formula  space group  method  remark  net moment [μB/atom]
Ca₆La₆ScGa₆Al₆Hf₆SbO₄₈  P1  r2SCAN  -  0.0
TiNb₂Sb  P4₂/mmc  r2SCAN+rVV10  -  0.0
FeZn  P4/mmm  r2SCAN  -  1.3
BaNi₂Ge₂  I4/mmm  r2SCAN  -  0.0
BePO₂N  Cc  r2SCAN  -  0.0
MgGa₂GeN₄  Pc  r2SCAN  -  0.0
Y₂Mg₂Ru  I4/mmm  r2SCAN+rVV10  -  0.0
ZrI2  P63/mmc  HSE06+D3  -  0.0
copper(II) sulfide (CuS)  F4̄3m  r2SCAN  -  0.0
aluminum vanadate (AlVO₄)  P1̄  r2SCAN+rVV10  -  0.0
La4O5  I4/m  PBEsol  -  0.0
cadmium telluride (CdTe)  R3m  HSE06+D3  -  0.0
SbICl₂  Pnma  HSE06+D3  -  0.0
SrPb3Dy2Ta2O12  P21  r2SCAN  4f moments left out  0.0
Sc₃Al₅O₁₂  R3  HSE06  -  0.0
WMoSe₄  P6̄m2  r2SCAN+rVV10  -  0.0
Tl₄AgGaTe₄  C2  r2SCAN  -  0.0
MgV₂N₃  P6₃/mmc  r2SCAN  the magnetic order is undecided  0.1
Mg₄GeSi  Cmmm  r2SCAN  -  0.0
YHfZrPt₂AuSb₄  I2₁2₁2₁  r2SCAN  -  0.0
Lu₂ZnS₄  Fd3̄m  r2SCAN+rVV10  -  0.0
Sr₃Se₈  P2₁/c  r2SCAN+rVV10  -  0.0
SrCa₃BiTe₃  Pm3̄m  r2SCAN  -  0.0
Nb₅Mo₃  Im3̄m  r2SCAN  -  0.0
gadolinium aluminate perovskite  Pnma  r2SCAN  -  0.0
Ba₃Dy₂Zn₂As₂O₅  P4₂/mnm  r2SCAN+rVV10  4f moments left out  0.0
HgZn4Te5  P21  r2SCAN+rVV10  -  0.0
Li₁₁Pt₂Au₂  P4/mmm  r2SCAN  -  0.0
Cu₂In₂SnS₅  P1  optB86b-vdW  -  0.0
Tl₅AgS₈  P4̄  r2SCAN+rVV10  -  0.0
CuB₆AsSe  Pmna  r2SCAN  -  0.0
PtZn₃  Pm3̄m  r2SCAN  -  0.0